At the HSE06 level, UAs (Fm3̄m, cubic) shows a calculated band gap of 0.00 eV. Experiment gives it a band gap of 0 eV (a metal, no gap).